* Ge2STe [P21/m], (010) surface, 8.0 Å film: r2SCAN meta-GGA electron affinity χ 4.17 eV